In_Hf defect near the interface between amorphous HfO2 and the amorphous InGa3Zn2O8 beneath it, 5.7 Å deep in the a-HfO2 layer measured from interface 1, bonded to 7 O by HISS (remark: one site in one model; shallow levels aren't counted) -> stable charge state q at E_F = E_V (amorphous InGa3Zn2O8) 1 e, stable charge state at the CBM of amorphous InGa3Zn2O8 -1 e